Simulation summary

With HSE, we obtain for a complex of a gallium vacancy and sulfur at the phosphorus position (V_Ga–S_P) in cubic GaP (charge 0, spin 1, about C3v symmetry, nucleus: P with 4 Ga at 2.36 to 2.37 Å, 3.91 Å from the atom with the most spin, mean of 3 alike) (remark: the isotropic part lacks core polarization) an eigenvalue of A(³¹P) closest to zero of 4.04 MHz, a ³¹P hyperfine parameter A_yy (principal value of intermediate magnitude) of 4.28 MHz and a ³¹P principal hyperfine coupling constant (largest in magnitude) of 22.8 MHz.